* MgAgZnPb (F-43m): DFT-PBE average DOS within approximately ±0.2 eV of the Fermi level 0.457 states/eV per atom, mean Fermi speed 10.98 10⁵ m/s